DFT (r2SCAN) run on ZnO, N–Si complex (N_{O}–Si_{Zn}), charge +1, Cs symmetry, atom: the defect's N, with 1 Si and 3 Zn as neighbours finished: highest single-atom vibrational wavenumber with all other atoms frozen = 809 cm-1, ν̃_E (intermediate-stiffness axis, all other atoms fixed) = 533 cm-1, Einstein wavenumber along the softest principal axis (all other atoms fixed) = 528 cm-1
DFT-PBEsol run on Bi2 cluster on freestanding monolayer MoS₂ with one in 16 top S atoms missing, unreacted with the surface (remark: the same calculation in r2SCAN+rVV10 missed its lab check; the flat form isn't level) finished: heaped or upright minus flat-lying energy difference = 0.33 eV
DFT (r2SCAN) run on In-Ga-Zn oxide (amorphous, 1:1:4 metal atomic ratio), O atom (bonded to 1 In, 1 Ga and 1 Zn; 2.93 Å from the defect) at interstitial H (charge -1; as a hydroxyl; nearest metals Ga at 2.5 Å, Zn at 2.6 Å, Zn at 2.6 Å, Zn at 2.9 Å and Ga at 2.9 Å) (remark: not checked against measurements; a learned potential made the glass; it may ionize in a larger cell; metals trap two of the electrons, and in HSE06 such forms are almost never as stable as charge +1; without the cell's charged background, about 0.2 eV higher per unit of positive charge; with the core hole its sign may differ) finished: O 1s binding energy shift in the initial-state approximation, relative to the O mean in the pristine film = 0.40 eV, initial-state O 1s core-level binding energy shift relative to the same atom in the defect-free structure = 0.07 eV
PBEsol ΔSCF on r2SCAN+rVV10 geometries run on OH-terminated β-Ga₂O₃(010) with 5.8 terminal and 5.8 bridging hydroxyls per nm², surface O atom (bonded to 2 Ga, and to Zr of the adsorbate; 1.7 Å below the adsorbate-free surface's top heavy atom) beside the adsorbed product of the step O-H* + ZrCl4 → O-ZrCl3* + HCl, coverage 0.73 × 10¹⁴ cm⁻² (remark: its lab check passed, but had no case like this; the product may have lower forms) finished: binding energy E_b of the oxygen 1s level with respect to the vacuum level of the surface without adsorbates (calibrated to one measured line) = 535.85 eV, O 1s binding energy shift relative to the substrate peak = 0.08 eV